formula & case & functional & remark & result \\
\hline
amorphous In-Zn oxide (In:Zn = 1:2) & Zn atom (bonded to 4 O; 3.88 Å from the defect) at an O vacancy (charge +2; the missing O was bonded to 3 In and 2 Zn; nearest metals Zn at 2.2 Å, In at 2.4 Å, In at 2.4 Å, Zn at 2.4 Å and In at 2.6 Å) & LAK on r2SCAN geometries & such values missed their lab check; a learned potential made the glass & ⁶⁷Zn NMR quadrupolar coupling parameter C_Q 24.1 MHz \\
hydroxylated α-Al2O3(0001), with 15.3 bridging OH per nm² & band of the O-H stretch of hydrogen-bonded OH bonded to two Al and Mo (the lower in wavenumber of 2 such; one mode per cell) at the reacting site after the step O-H* + MoOCl4 → O-MoOCl3* + HCl, 1.4 nm² cell & DFT-PBEsol & such values missed their lab check in r2SCAN+rVV10; the product may have lower forms & harmonic frequency ω 3232 cm^-1 \\
gallium mononitride & fluorine interstitial (F$_{\mathrm{i}}$) & DD-RSH-CAM & a lower state may be missing; a charge may not be stable; this method missed its lab check & trap level E$_{t}$ − E$_{v}$ (+/0) 1.08 eV; trap depth E$_{c}$ − E$_{t}$ (+/0) 2.55 eV; trap level E$_{t}$ − E$_{v}$ (0/-) 1.10 eV; trap depth E$_{c}$ − E$_{t}$ (0/-) 2.54 eV \\
the transition state of the gas-phase reaction Si(OCH3)3(CH2CH2CH3) + Si(NH2)4 → Si(NH2)(OCH3)2(CH2CH2CH3) + Si(NH2)3(OCH3) & singlet path, step 1 of 2; second reactant: a molecular model of an amino group; surface modeled: silicon nitride & ωB97X-D3(BJ) & - & Si-O internuclear distance for the bond formed in going from reactants to products 2.18 Å; MBO of the Si–O bond that forms in the reaction 0.30 \\